DFT results

## La2Zr2O5Te2 [I4/mmm], at 12 GPa
CAM-B3LYP results
calculated energy band gap: 4.0 eV

## As2OS2 [Cmc2_1]
r2SCAN+D3(BJ) results
frequency of the lowest Γ-point optical mode (negative values denote imaginary frequencies): 56.48 cm^-1

## chalcopyrite magnesium germanium arsenide, under 1.5 GPa pressure
HSE06 results
a: 5.927 Å
unit-cell parameter c: 10.99 Å
crystal density: 4.245 g/cm3
average nearest-neighbour interatomic distance: 2.465 Å
distance from magnesium to the closest atom in its first coordination shell: 2.597 Å
distance from Mg to its farthest first-shell neighbor: 2.597 Å

## BaSrAl3GaO8 [P3]
r²SCAN results
largest normal-mode wavenumber at the simulation cell's Brillouin-zone center: 922.4 cm^-1

## Au2AgBi3In2 [C222]
PBEsol results
crystal density: 11.97 g/cm3
average nearest-neighbour interatomic distance: 3.087 Å
a: 6.534 Å
b-axis length: 6.726 Å
unit-cell parameter c: 8.574 Å
⟨d⟩ from the Bi site to its 12 NNs: 3.256 Å

## ordered Mg0.75Cd0.25S [Cmmm]
HSE06 results
calculated smallest valence-to-conduction band gap at the same k-point: 2.578 eV

## Mg2TiCd [P4/mmm]
r²SCAN results
remark: not the ground state
average volume per atom: 20 A^3/atom

## Hf2AlSi2 [Immm], +1.6% equibiaxial strain in (010), other strain components zero
r2SCAN+SOC results
density of states within about 0.2 eV of the Fermi energy: 0.398 states/eV per atom
strain-induced change in total energy: 9.417 meV per atom
mean biaxial stress (tension positive): 5.455 GPa